First-principles data

We ran r²SCAN+U on Cr$_{3}$Fe$_{2}$MgO$_{8}$ in Cm, no. 8 and found that its net moment is 0.00 μB per atom. We ran r²SCAN on Ga$_{2}$MnZr$_{6}$ in P-62m, no. 189 and found that its bulk modulus is 98 GPa.